Si–Si bond-breaking reaction of Si(SiH$_3$)$_2$(OH)-SiH$_3$, a cluster model for silicon, with HF plus HCl in water, 3 additional explicit water molecules, 1 M preassociated etchant, associative pathway
functional: LC-ωPBE-D3(BJ)/SMD//B3LYP-D4
remark: this method missed its lab check; the change with temperature is unreliable
log10 of the Eyring rate constant per bond (s⁻¹) at 80 °C and 1 M preassociated etchant: -8.7

a-InGaZnO (In:Ga:Zn = 5:1:3), O atom (bonded to 1 In, 1 Ga and 2 Zn at 1.87 to 2.31 Å), melt-quench model no. 4, without defects
functional: HSE06 on r2SCAN geometries
remark: such values missed their lab check; a learned potential made the glass
C_Q(¹⁷O): 3.88 MHz